With r2SCAN, we obtain for the recoil ejection of Cl from the surface of Cl/Si(111) with one Cl atop every surface Si atom (Cl recoil perpendicular to and away from the surface, outermost site, 1 Cl–Si surface bond, cell area 1.15 nm², 0 K) (remark: this method missed its lab check on differences between elements' cohesive energies) a frozen-atom removal energy (to take neutral Cl far away with every atom frozen) of 4.02 eV.